[Boltzmann equation in PET-MAD, on a structure that the potential relaxed and DFT didn't] NaBaBi (#189), temperature: 300: proportion of lattice thermal conductivity due to interband phonon tunnelling at 300 K (Boltzmann transport, machine-learned interatomic potential) = 5 %, fraction of the scattering of heat-carrying phonons arising from four-phonon (4ph) processes at 300 K in a Boltzmann transport calculation with a machine learning interatomic potential (MLIP) = 15 %, κ-weighted median phonon MFP (MLIP, BTE, 300 K) = 19.5 nm
[Boltzmann equation in PET-MAD, on a structure that the potential relaxed and DFT didn't] K3Li3Bi2 (P21/m), temperature: 300: proportion of lattice thermal conductivity due to interband phonon tunnelling at 300 K (Boltzmann transport, machine-learned interatomic potential) = 14 %, fraction of the scattering of heat-carrying phonons arising from four-phonon (4ph) processes at 300 K in a Boltzmann transport calculation with a machine learning interatomic potential (MLIP) = 12 %, κ-weighted median phonon MFP (MLIP, BTE, 300 K) = 10.5 nm
[Boltzmann equation in PET-MAD, on a structure that the potential relaxed and DFT didn't] AgAcO3 (Pnma), temperature: 300: proportion of lattice thermal conductivity due to interband phonon tunnelling at 300 K (Boltzmann transport, machine-learned interatomic potential) = 4 %, fraction of the scattering of heat-carrying phonons arising from four-phonon (4ph) processes at 300 K in a Boltzmann transport calculation with a machine learning interatomic potential (MLIP) = 4 %, κ-weighted median phonon MFP (MLIP, BTE, 300 K) = 38.9 nm
[Boltzmann equation in PET-MAD, on a structure that the potential relaxed and DFT didn't] LiGaRh4O8 (#216), temperature: 300: proportion of lattice thermal conductivity due to interband phonon tunnelling at 300 K (Boltzmann transport, machine-learned interatomic potential) = 1 %, fraction of the scattering of heat-carrying phonons arising from four-phonon (4ph) processes at 300 K in a Boltzmann transport calculation with a machine learning interatomic potential (MLIP) = 3 %, κ-weighted median phonon MFP (MLIP, BTE, 300 K) = 180.3 nm